DFT results

ordered Si0.5Ge0.5 [Pmma, no. 51], Ga_{Si} (site 3 of 3), 1 in 24 by DFT-r2SCAN => a 3.930 Å, lattice parameter b 3.918 Å, lattice parameter c 16.72 Å, average nearest-neighbor distance at the 4-coordinate dopant site 2.413 Å, relative change in volume per atom 0.311 %
VSeSH [Pm, no. 6] by rev-vdW-DF2 => energy at which optical absorption first reaches 10 per micrometre 1.778 eV, R at 589 nm 51.82 %, n(589 nm) 5.569, extinction coefficient κ (λ = 589 nm) 1.754, n(193 nm) 0.941, extinction coefficient κ (λ = 193 nm) 1.755
GaSF [R3m, no. 160], 2D sheet, 3 layers by DFT (LDA) (remark: doubtful) => workfunction 3.41 eV
B2PAs [I-42d, no. 122], (110) face, 11.5 Å film by LDA+SOC (remark: doubtful: the gap is so narrow that the bands may be crossed or inverted) => computed minimum direct band gap 0.807 eV
Ca3Ir4Sn4 [I-43m, no. 217] by DFT-PBEsol => lowest zone-center optical phonon frequency (negative if imaginary) 52.53 cm-1
BeCd3S4 [I-42m, no. 121], (100) face, 11.2 Å film by DFT (LDA) => IP 6.27 eV
MgCo5Ga4 [P4/mmm], (101) surface, 11.2 Å film by DFT-PBEsol => largest local spin magnetic moment μ_spin 1.586 μ_B
IrAu2Zn5 [C2/m, no. 12], Zn_{Au}⁰, 32-atom cell, from the pure elements by DFT-r2SCAN => formation energy 0.16 eV
SnHg3Se4 [Pmn21, no. 31] by DFT-HSE06 => volume 31.4 Å³/atom
TiGa3O6 [R3] by MACE-MPA-0 (machine-learned potential) => volume 10.3 Å³/atom
ceria (ceric oxide) [Fm-3m, no. 225], (111) face, 15.6 Å film by r²SCAN+SOC => surface energy 0.86 J m-2 [experimental value: CeO2 (Fm-3m): mean surface energy = 0.86 J/m² (surface enthalpy, hydrated surface, averaged over facets, calorimetry on nanoparticles)]
MgAc2O4 [I4/mmm, no. 139], (100) face, 7.9 Å film by SOGGA => IP 4.08 eV